Calculated properties

When the solute element Si at the (0001)-oriented free surface of Ru [P6<sub>3</sub>/mmc, no. 194] (unreconstructed vicinal (01-19) surface, close-packed A-type step (square microfacet), alternating A and B steps, average terrace width 10.5 Å, one Si per 8.1 Å of step length) is calculated with r²SCAN+rVV10 on rescaled PBEsol geometries (remark: not checked against measurements), the step-edge binding energy E<sub>b</sub> (most favourable terrace site to most favourable step site, positive for attraction to the step) is 0.41 eV, the shift in step-edge energy per unit length for terrace-to-step transfer of silicon is -50 meV/Å, the base-10 logarithm of the occupation of the most favourable step site relative to the most favourable terrace site (dilute Boltzmann approximation, 25 °C) is 6.9, the base-10 logarithm of the occupation of the most favourable step site relative to the most favourable terrace site (dilute Boltzmann approximation, 200 °C) is 4.3 and the base-10 logarithm of the occupation of the most favourable step site relative to the most favourable terrace site (dilute Boltzmann approximation, 400 °C) is 3.0. When atomic H_ads on the (111) face of Cu [Fm-3m, no. 225] (unreconstructed stepped (332) slab, type-B close-packed step edge with a triangular microfacet, terraces 11.7 Å across, 7.6 Å of step per H atom) is calculated with r²SCAN+rVV10 on rescaled PBEsol geometries (remark: not checked against measurements; sensitive to the k-mesh), the step-edge binding energy E<sub>b</sub> (most favourable terrace site to most favourable step site, positive for attraction to the step) is 0.09 eV, the shift in step-edge energy per unit length for terrace-to-step transfer of hydrogen is -12 meV/Å, the base-10 logarithm of the occupation of the most favourable step site relative to the most favourable terrace site (dilute Boltzmann approximation, 25 °C) is 1.5, the base-10 logarithm of the occupation of the most favourable step site relative to the most favourable terrace site (dilute Boltzmann approximation, 200 °C) is 1.0 and the base-10 logarithm of the occupation of the most favourable step site relative to the most favourable terrace site (dilute Boltzmann approximation, 400 °C) is 0.7.